Formula	Space group	Functional	Result
Ge₃MnRh₄Sr₂	P4̄m2, tetragonal	r²SCAN	shear elastic modulus 47.0 GPa; tensile modulus 124 GPa; Poisson's ratio 0.32; crystallographic density D_x 7.64 g/cm³; bulk modulus under hydrostatic loading 115 GPa; universal anisotropy index A^U 0.18
PdPt₂	I4/mmm, tetragonal	r²SCAN	Pd-projected spin moment magnitude from a calculation with spin-orbit coupling 0.00 μB; Pt-projected spin moment magnitude from a calculation with spin-orbit coupling 0.00 μB; total spin mag. moment incl. SO coupling 0.00 μB per formula unit
indium oxyfluoride	P4₁2₁2, tetragonal	r²SCAN	elastic constant C11 137 GPa; elastic constant C12 115 GPa; elastic constant C13 116 GPa; elastic constant C33 281 GPa; elastic constant C44 48.2 GPa; elastic constant C66 93.1 GPa
PdRhY₂	P4/mmm, tetragonal	r²SCAN	V/N 20.7 A^3/atom
CoLa₂P	Amm2, orthorhombic	r²SCAN	electron occupation of the 5d subshell per lanthanum atom 2.2; mean energy of the filled lanthanum 5d states measured from the Fermi level -2.12 eV; electron occupation of the 4f subshell per lanthanum atom 0.2; mean energy of the filled lanthanum 4f states measured from the Fermi level -1.65 eV; electron occupation of the 3d subshell per cobalt atom 7.8; mean energy of the filled cobalt 3d states measured from the Fermi level -2.08 eV
GaPdRhTi	F4̄3m, cubic	r²SCAN	V/N 14.5 A^3/atom
Ra2ScPaO6	Fm-3m	r²SCAN	average Bader volume of Ra 25.9 Å³; average Bader volume of Sc 8.5 Å³; average Bader volume of Pa 15.1 Å³; average Bader volume of O 14.3 Å³
Ga₃Ge₂RhZr₃	P6̄2m, hexagonal	r²SCAN	V/N 17.2 A^3/atom
Ag5PdSe5	C2/m	r²SCAN	imaginary dielectric function ε_2 (interband only) at 0.5 eV 40; imaginary dielectric function ε_2 (interband only) at 0.75 eV 30; imaginary dielectric function ε_2 (interband only) at 1 eV 18; imaginary dielectric function ε_2 (interband only) at 1.25 eV 15; imaginary dielectric function ε_2 (interband only) at 1.5 eV 12; imaginary dielectric function ε_2 (interband only) at 2 eV 9.4
C₂Co₃O₁₀Se₂	C2/m, monoclinic	HSE	theoretical band-gap energy 3.64 eV
Bi2NpMoO8	C2/m	r²SCAN+U	formation energy from the elements -1.98 eV per atom
B₆Fe₂₂Mg	Fm3̄m, cubic	r²SCAN	magnetisation μ_0M 2.09 T; spin polarisation at the Fermi level -49 %
V6ZnAl5	Immm	r²SCAN	V/N 14.6 A^3/atom
BaGa₄Rh	Pmma, orthorhombic	r²SCAN	theoretical band-gap energy 0.00 eV
In4GaBi2	Cmmm	r²SCAN+rVV10	ρλ figure of merit along the worst transport axis 13.8 ×10⁻¹⁶ Ω m²
Ac₄Br₅Sb	C2/m, monoclinic	r²SCAN+rVV10	antimony electric field gradient (V_zz) -5.77 ×10²¹ V/m²; Sb quadrupolar asymmetry parameter η_Q 0.86; abs(C_Q) for Sb 75.8 MHz; frequency of the uppermost Sb NQR line 20.5 MHz
CuLa₂S₅Sc	Pnma, orthorhombic	r²SCAN	elastic constant C11 132 GPa; elastic constant C12 53.1 GPa; elastic constant C13 53.9 GPa; elastic constant C22 168 GPa; elastic constant C23 58.2 GPa; elastic constant C33 123 GPa
CaCu5-type Pt₅Sr	-	r²SCAN	spectral width of the hyperbolic regime 0.00 eV; mean imaginary part of the interband dielectric function from 800 to 2500 nm 51
F₆NiZn	R3̄, rhombohedral	r²SCAN+U	rate of change of the band gap with pressure 5.2 meV/GPa; theoretical hydrostatic deformation potential of the gap (dE_g/dlnV) -0.23 eV; theoretical direct band gap deformation potential ∂E_g,dir/∂ln V -0.23 eV; bulk modulus under hydrostatic loading 43.9 GPa
Zn2NiTa2O8	C2/c	r²SCAN+U	elastic constant C46 0.7 GPa
defect chalcopyrite Al₂HgS₄	-	r²SCAN shifted to the HSE06 gap	n_∞ 2.29; optical dielectric constant 5.22; refractive index n (λ = 589 nm) 2.40; birefringence in the long-wavelength limit 0.057; refractive-index anisotropy at 589 nm 0.069; Abbe value 14
PPd₃Sn₂	Cmc2₁, orthorhombic	r²SCAN	imaginary dielectric function ε_2 (interband only) at 0.5 eV 79; imaginary dielectric function ε_2 (interband only) at 0.75 eV 48; imaginary dielectric function ε_2 (interband only) at 1 eV 40; imaginary dielectric function ε_2 (interband only) at 1.25 eV 34; imaginary dielectric function ε_2 (interband only) at 1.5 eV 29; imaginary dielectric function ε_2 (interband only) at 2 eV 22
LiPdPb	P63/mmc	r²SCAN	ρλ figure of merit along the worst transport axis 11.7 ×10⁻¹⁶ Ω m²
Cu₆Sn₂Sr	P4/mmm, tetragonal	r²SCAN	D(E_F) with spin-orbit interaction 0.30 per eV per atom
K₂PbTe₄Th	P2/m, monoclinic	r²SCAN+rVV10	minimum Th–Te interatomic distance 3.11 angstrom; minimum Pb–Te interatomic distance 3.25 angstrom; minimum K–Te interatomic distance 3.45 angstrom
C₂₀H₁₅ClN₂O	P1̄, triclinic	r²SCAN+rVV10	V/N 9.7 A^3/atom
Mn₄NiO₈	C2/m, monoclinic	r²SCAN+U	site-projected magnetic moment of Ni -1.66 μB
Sc4TiAs5	I4/m	r²SCAN	Re ε_r at 633 nm wavelength 10; imaginary part of the dielectric function at 633 nm 14
Al₃AuPd₂	P4/mmm, tetragonal	r²SCAN	average Bader charge of Pd -1.82 e; average Bader charge of Au -1.78 e; average Bader charge of Al 1.81 e
La2Y2CBi2	I4/mmm	r²SCAN+rVV10	electron occupation of the 5d subshell per lanthanum atom 2.1; electron occupation of the 4f subshell per lanthanum atom 0.2; mean energy of the filled lanthanum 4f states measured from the Fermi level -1.83 eV; electron occupation of the 4d subshell per yttrium atom 2.0; electron occupation of the 2p subshell per carbon atom 3.2; mean energy of the filled carbon 2p states measured from the Fermi level -2.37 eV
Cr₂S₄Y	Imma, orthorhombic	r²SCAN	yttrium electric field gradient (V_zz) -1.82 ×10²¹ V/m²; Y quadrupolar asymmetry parameter η_Q 0.30
potassium tetrafluoroberyllate	Pnma, orthorhombic	r²SCAN	electron occupation of the 3p subshell per potassium atom 6.0; VBM-referenced center of mass of the occupied K 3p partial DOS -9.30 eV; electron occupation of the 2p subshell per fluorine atom 5.7; VBM-referenced center of mass of the occupied F 2p partial DOS -1.12 eV